Calculated properties

amorphous SiO2 with a surface OH concentration of 4.1 per nm², reaction O-SiH2(NHtBu)* + H2O → O-SiH2(OH)* + tBuNH2 (co-reactant's ligand exchange; following O-H* + SiH2(NHtBu)2 → O-SiH2(NHtBu)* + tBuNH2; the grafted Si is bonded to one O of the surface), 1.45 nm² surface cell by transition-state theory on RPBE//r2SCAN+rVV10 (remark: r2SCAN+rVV10 missed its lab check on barriers; a higher saddle may lie on the way; one patch of a glass that a learned potential made) → log₁₀ of the rate of crossing the barrier from the gas, per free site, in s⁻¹, at p = 1 Torr and T = 100 °C -0.2, log₁₀ of the rate of crossing the barrier from the gas, per free site, in s⁻¹, at p = 1 Torr and T = 200 °C 0.4, log₁₀ of the rate of crossing the barrier from the gas, per free site, in s⁻¹, at p = 1 Torr and T = 300 °C 0.9, log₁₀ of the rate of crossing the barrier from the gas, per free site, in s⁻¹, at p = 1 Torr and T = 400 °C 1.2
Ge(100)-(2×1), with one H on each dimer atom, etch step (*Ge)2(*GeH)GeH + MeOH(g) → (*Ge)2(*GeH)Ge(OCH3) + H2(g) (MeOH replacing H), 1.28 nm² cell by transition-state theory on HSE06-D3(BJ)//r2SCAN+rVV10 with a CCSD(T) cluster correction (remark: r2SCAN+rVV10 missed its lab check on barriers) → base-10 logarithm of the reaction rate in s⁻¹ per unoccupied site, starting from the gaseous reactant at 1 Torr and 25 °C -25.3, base-10 logarithm of the reaction rate in s⁻¹ per unoccupied site, starting from the gaseous reactant at 1 Torr and 250 °C -13.6, base-10 logarithm of the reaction rate in s⁻¹ per unoccupied site, starting from the gaseous reactant at 1 Torr and 600 °C -7.2, decadic logarithm of the barrier-crossing rate constant in s⁻¹ from the adsorbed state at 25 °C -19.8, decadic logarithm of the barrier-crossing rate constant in s⁻¹ from the adsorbed state at 250 °C -6.5, decadic logarithm of the barrier-crossing rate constant in s⁻¹ from the adsorbed state at 600 °C 0.6
H-terminated Si(111) (one H per surface Si atom), reaction Si-H* + SiCl4 → Si-SiCl3* + HCl (ligand exchange on a hydrogen-ended surface), 1.15 nm² supercell by transition-state theory on r2SCAN+rVV10 (remark: not checked against measurements) → base-10 logarithm of the forward reaction rate (s⁻¹ per vacant site) for the gaseous reactant at 1 Torr and 100 °C -30.4, base-10 logarithm of the forward reaction rate (s⁻¹ per vacant site) for the gaseous reactant at 1 Torr and 200 °C -23.5, base-10 logarithm of the forward reaction rate (s⁻¹ per vacant site) for the gaseous reactant at 1 Torr and 300 °C -19.0, base-10 logarithm of the forward reaction rate (s⁻¹ per vacant site) for the gaseous reactant at 1 Torr and 400 °C -15.7, decadic logarithm of the unimolecular rate constant (s⁻¹) for reaction of the adsorbed complex at 100 °C -22.5, decadic logarithm of the unimolecular rate constant (s⁻¹) for reaction of the adsorbed complex at 200 °C -15.0
bare monoclinic ZrO2(-111), ligand transfer O* + SO2Cl2 → O-SO2Cl* + Cl*, which hands Cl to a top Zr atom (originally bonded to 6 O), 1.33 nm² cell by transition-state theory on r2SCAN+rVV10 (remark: not checked against measurements) → log10 of the rate per vacant site in s⁻¹ for barrier crossing from the gas phase, 1 Torr and 150 °C 4.3, log10 of the rate per vacant site in s⁻¹ for barrier crossing from the gas phase, 1 Torr and 250 °C 3.6, log10 of the rate per vacant site in s⁻¹ for barrier crossing from the gas phase, 1 Torr and 350 °C 3.1, common logarithm of the elementary-step rate constant in s⁻¹ at 150 °C, referenced to the adsorbed state 5.8, common logarithm of the elementary-step rate constant in s⁻¹ at 250 °C, referenced to the adsorbed state 7.1, common logarithm of the elementary-step rate constant in s⁻¹ at 350 °C, referenced to the adsorbed state 8.0
Cl-covered Si(001)-2×1, reaction Ge2H6(g) + Cl* → GeH3* + GeH3Cl(g) (exchange with a surface group; the two bonds swap partners) at a surface Ge atom next to Ge, 2.36 nm² surface cell by transition-state theory on r2SCAN+rVV10 (remark: not checked against measurements) → log₁₀ of the rate of crossing the barrier from the gas, per free site, in s⁻¹, at p = 1 Torr and T = 400 °C -13.5, log₁₀ of the rate of crossing the barrier from the gas, per free site, in s⁻¹, at p = 1 Torr and T = 600 °C -10.0, log₁₀ of the rate of crossing the barrier from the gas, per free site, in s⁻¹, at p = 1 Torr and T = 800 °C -7.8, log₁₀ of the rate of crossing the barrier from the gas, per free site, in s⁻¹, at p = 1 Torr and T = 1000 °C -6.3, log k (base 10, s⁻¹) referenced to the adsorbed state, T = 400 °C -4.6
clean silicon (001) 2×1 surface with one carbon atom just beneath the site, reaction GeH4(g) → GeH3* + H* (dissociative adsorption) at the two atoms of one dimer (bare Si and bare Si), 2.36 nm² surface cell by transition-state theory on rev-vdW-DF2//r2SCAN+rVV10 (remark: r2SCAN+rVV10 missed its lab check on barriers; a barrierless path may exist) → log₁₀ of the rate of crossing the barrier from the gas, per free site, in s⁻¹, at p = 1 Torr and T = 400 °C 3.3, log₁₀ of the rate of crossing the barrier from the gas, per free site, in s⁻¹, at p = 1 Torr and T = 600 °C 3.3, log₁₀ of the rate of crossing the barrier from the gas, per free site, in s⁻¹, at p = 1 Torr and T = 800 °C 3.3, log₁₀ of the rate of crossing the barrier from the gas, per free site, in s⁻¹, at p = 1 Torr and T = 1000 °C 3.4, log k (base 10, s⁻¹) referenced to the adsorbed state, T = 400 °C 9.8, log k (base 10, s⁻¹) referenced to the adsorbed state, T = 600 °C 10.3
β-Si3N4(0001) with mixed NH2 (6.0 per nm²) and NH (6.0 per nm²) termination, reaction Mo(CO)6 → Mo(CO)5* + CO (neutral ligand's displacement), 1.50 nm² surface cell by transition-state theory on rev-vdW-DF2//r2SCAN+rVV10 (remark: not checked against measurements) → log₁₀ of the rate of crossing the barrier from the gas, per free site, in s⁻¹, at p = 1 Torr and T = 100 °C -14.3, log₁₀ of the rate of crossing the barrier from the gas, per free site, in s⁻¹, at p = 1 Torr and T = 200 °C -11.0, log₁₀ of the rate of crossing the barrier from the gas, per free site, in s⁻¹, at p = 1 Torr and T = 300 °C -8.9, log₁₀ of the rate of crossing the barrier from the gas, per free site, in s⁻¹, at p = 1 Torr and T = 400 °C -7.4, log k (base 10, s⁻¹) referenced to the adsorbed state, T = 100 °C -6.2, log k (base 10, s⁻¹) referenced to the adsorbed state, T = 200 °C -2.3
fluorinated β-Ga2O3(010), with 11.6 F per nm², ligand transfer F* + AlCl(CH3)2 → CH3* + AlFCl(CH3), which hands CH3 to a top Ga atom (originally bonded to 3 F and 2 O; already with 1 CH3 in place of as many F), 1.37 nm² cell by transition-state theory on RPBE//r2SCAN+rVV10 (remark: r2SCAN+rVV10 missed its lab check on barriers; a higher saddle may lie on the way; a lower path may exist; the barrier may be largely the molecule's release from another site; the surface is metastable, as it has a lower form) → log10 of the rate per vacant site in s⁻¹ for barrier crossing from the gas phase, 1 Torr and 350 °C -11.8, common logarithm of the elementary-step rate constant in s⁻¹ at 150 °C, referenced to the adsorbed state -4.6, common logarithm of the elementary-step rate constant in s⁻¹ at 250 °C, referenced to the adsorbed state -1.4, common logarithm of the elementary-step rate constant in s⁻¹ at 350 °C, referenced to the adsorbed state 0.7
AlN(0001) with adsorbed H, reaction AlCl3(g) + H* → AlCl2* + HCl(g) (exchange with a surface group; the molecule's Cl atom bonds to the surface group's H atom, and the rest of the molecule stays on the surface) at a surface Al atom, 0.75 ML H coverage, 1.00 nm² surface cell by transition-state theory on r2SCAN+rVV10 (remark: not checked against measurements; a higher saddle may lie on the way; a lower path may exist; the barrier may be largely the molecule's release from another site) → log₁₀ of the rate of crossing the barrier from the gas, per free site, in s⁻¹, at p = 1 Torr and T = 1100 °C 2.0, log₁₀ of the rate of crossing the barrier from the gas, per free site, in s⁻¹, at p = 1 Torr and T = 1350 °C 2.1, log₁₀ of the rate of crossing the barrier from the gas, per free site, in s⁻¹, at p = 1 Torr and T = 1600 °C 2.1, log k (base 10, s⁻¹) referenced to the adsorbed state, T = 1100 °C 3.3, log k (base 10, s⁻¹) referenced to the adsorbed state, T = 1350 °C 5.0, log k (base 10, s⁻¹) referenced to the adsorbed state, T = 1600 °C 6.2
bare Au(111), etch step HBr(g) → Br (on 3 Au) + H (on 1 Au) (HBr breaking its H-Br bond), 1.16 nm² cell by transition-state theory on rev-vdW-DF2//r2SCAN+rVV10 (remark: not checked against measurements) → log10 of the rate per vacant site in s⁻¹ for barrier crossing from the gas phase, 1 Torr and 25 °C 2.8, log10 of the rate per vacant site in s⁻¹ for barrier crossing from the gas phase, 1 Torr and 250 °C 2.8, log10 of the rate per vacant site in s⁻¹ for barrier crossing from the gas phase, 1 Torr and 600 °C 3.0, common logarithm of the elementary-step rate constant in s⁻¹ at 25 °C, referenced to the adsorbed state 8.2, common logarithm of the elementary-step rate constant in s⁻¹ at 250 °C, referenced to the adsorbed state 9.9, common logarithm of the elementary-step rate constant in s⁻¹ at 600 °C, referenced to the adsorbed state 10.8